Computed values

Calculations on a Si atom (in SiH3; bonded to 3 H, and to O of the surface) of the adsorbed product of the step O-H* + SiH3(NiPr2) → O-SiH3* + HNiPr2 on TiN(111) with a mixed O/OH termination (O:OH = 2:1) filling all sites of the next N layer (θ = 1.08 nm⁻²) with r²SCAN ΔSCF on r²SCAN+rVV10 geometries (remark: its lab check passed, but had no case like this; an idealized termination; the product may have lower forms) yield a core-level Si 2p3/2 binding energy (from the Fermi level, calibrated to one measured line) of 101.72 eV.
With r²SCAN ΔSCF on r²SCAN+rVV10 geometries, we obtain for a Si atom (bonded to 2 H, and to O and Al of the surface) of intact adsorbed SiH2 on bare alpha-Al$_{2}$O$_{3}$ (0001) (θ = 0.73 nm⁻²) (remark: its lab check passed, but had no case like this; at best metastable, as a reacted form is lower) a core-level Si 2p3/2 binding energy (from the vacuum level of the adsorbate-free surface, calibrated to one measured line) of 105.36 eV.
Calculations on a surface Si atom (bonded to Si and 3 Ge, and to N of the adsorbate; 2.8 Å below the adsorbate-free surface's top heavy atom) beside intact adsorbed NH3 on Si$_{0.5}$Ge$_{0.5}$(100)-(2×1) with the dangling bond of every dimer atom saturated by one Cl (θ = 0.82 nm⁻²) with r²SCAN ΔSCF on r²SCAN+rVV10 geometries (remark: one random arrangement of the alloy) yield a core-level Si 2p3/2 binding energy (from the vacuum level of the adsorbate-free surface, calibrated to one measured line) of 105.88 eV, a core-level Si 2p3/2 binding-energy shift (relative to the substrate's own line) of 0.57 eV, an initial-state part of the Si 2p3/2 shift (relative to the substrate's own line) of 0.51 eV and a final-state (screening) part of the Si 2p3/2 shift (relative to the substrate's own line) of 0.06 eV.
With r²SCAN ΔSCF on r²SCAN+rVV10 geometries, we obtain for a surface Si atom (bonded to H and 2 O, and to O of the adsorbate; 0.4 Å above the adsorbate-free surface's top heavy atom) beside adsorbed atomic O on α-cristobalite SiO$_{2}$(101) with 4.9 Si-H sites per nm² (θ = 0.61 nm⁻²) (remark: its lab check passed, but had no case like this; at best metastable, as a reacted form is lower; a bond of the surface opens) a core-level Si 2p3/2 binding energy (from the vacuum level of the adsorbate-free surface, calibrated to one measured line) of 108.06 eV, a core-level Si 2p3/2 binding-energy shift (relative to the substrate's own line) of -0.31 eV, an initial-state part of the Si 2p3/2 shift (relative to the substrate's own line) of -0.31 eV and a final-state (screening) part of the Si 2p3/2 shift (relative to the substrate's own line) of 0.00 eV.
Calculations on a Si atom (in Cl3Si; bonded to 3 Cl, and to Zn of the surface) of the adsorbed product of the step Si2Cl6 → SiCl3* + SiCl3* (SiCl3 = trichlorosilyl) on bare wurtzite ZnO(10-10) (coverage 0.75 per nm²) with PBEsol ΔSCF on r²SCAN+rVV10 geometries (remark: its lab check passed, but had no case like this; the product may have lower forms) yield a core-level Si 2p3/2 binding energy (from the vacuum level of the adsorbate-free surface, calibrated to one measured line) of 107.27 eV.
With r²SCAN ΔSCF on r²SCAN+rVV10 geometries, we obtain for a surface Si atom (bonded to 3 Si, and to C of the adsorbate; 0.2 Å above the adsorbate-free surface's top heavy atom) beside reacted GaMe3 (split into C2H6Ga (on Si) and CH3 (on Si)) on clean Si(111)-(2×2) adatom–rest-atom surface (θ = 0.65 nm⁻²) (remark: its lab check passed, but had no case like this; the real surface's full reconstruction is left out; other products may be lower) a core-level Si 2p3/2 binding energy (from the vacuum level of the adsorbate-free surface, calibrated to one measured line) of 104.63 eV, a core-level Si 2p3/2 binding-energy shift (relative to the substrate's own line) of 0.55 eV, an initial-state part of the Si 2p3/2 shift (relative to the substrate's own line) of 0.53 eV and a final-state (screening) part of the Si 2p3/2 shift (relative to the substrate's own line) of 0.02 eV.
With r²SCAN ΔSCF on r²SCAN+rVV10 geometries, we obtain for a surface Si atom (bonded to 4 Ti and Si, and to Ta of the adsorbate; 0.1 Å above the adsorbate-free surface's top heavy atom) beside intact adsorbed Ta(NtBu)(NEt2)3 on clean (001)-oriented C54 TiSi$_{2}$ surface (θ = 0.64 nm⁻²) (remark: its lab check passed, but had no case like this; the thin slab distorts; the surface is metastable, as it has a lower form; partly dissociated, with a bond stretched by over 18%; at best metastable, as a reacted form is lower; a bond of the surface opens) a core-level Si 2p3/2 binding energy (from the Fermi level, calibrated to one measured line) of 98.59 eV, a core-level Si 2p3/2 binding-energy shift (relative to the substrate's own line) of -0.39 eV, an initial-state part of the Si 2p3/2 shift (relative to the substrate's own line) of -0.29 eV and a final-state (screening) part of the Si 2p3/2 shift (relative to the substrate's own line) of -0.10 eV.
With r²SCAN ΔSCF on r²SCAN+rVV10 geometries, we obtain for a Si atom (in C4H13N2Si; bonded to H and 2 N, and to O of the surface) of the adsorbed product of the step O-H* + SiH(NMe2)3 → O-SiH(NMe2)2* + HNMe2 on hydroxyl-covered m-HfO$_{2}$($\bar{1}$11) with terminal OH at 2.3/nm², bridging OH at 2.3/nm² and H$_{2}$O at 2.3/nm² (θ = 0.76 nm⁻²) (remark: its lab check passed, but had no case like this; the product may have lower forms) a core-level Si 2p3/2 binding energy (from the vacuum level of the adsorbate-free surface, calibrated to one measured line) of 105.97 eV.
Calculations on a Si atom (bonded to 4 O) of intact adsorbed Si(OEt)4 on bare Ge(100), with buckled dimers (p(2×2)) (coverage 0.78 per nm²) with r²SCAN ΔSCF on r²SCAN+rVV10 geometries (remark: its lab check passed, but had no case like this) yield a core-level Si 2p3/2 binding energy (from the vacuum level of the adsorbate-free surface, calibrated to one measured line) of 107.83 eV.
Calculations on a Si atom (in SiH; bonded to H, and to 3 Pt of the surface) of reacted SiH2I2 (split into SiH (on Pt), H (on Pt) and 2 × I (on Pt)) on adsorbate-free Pt(111) (θ = 0.94 nm⁻²) with RPBE ΔSCF on r²SCAN+rVV10 geometries (remark: its lab check passed, but had no case like this; other products may be lower) yield a core-level Si 2p3/2 binding energy (from the Fermi level, calibrated to one measured line) of 99.65 eV.
Calculations on a Si atom (in a molecule with no bond to the surface; bonded to N and 3 C) of intact adsorbed trimethyl(pyrrolidino)silane on Ru(0001) surface with a monolayer of hydrogen adsorbed at fcc hollow sites (θ = 0.99 nm⁻²) with r²SCAN ΔSCF on r²SCAN+rVV10 geometries (remark: its lab check passed, but had no case like this; the hole is probably overscreened in this small cell) yield a core-level Si 2p3/2 binding energy (from the Fermi level, calibrated to one measured line) of 100.11 eV.
Calculations on a Si atom (bonded to 2 Cl, and to 4 W of the surface) of intact adsorbed SiH2Cl2 on adsorbate-free W(110) (θ = 0.88 nm⁻²) with PBEsol ΔSCF on r²SCAN+rVV10 geometries (remark: its lab check passed, but had no case like this; at best metastable, as a reacted form is lower) yield a core-level Si 2p3/2 binding energy (from the Fermi level, calibrated to one measured line) of 101.06 eV.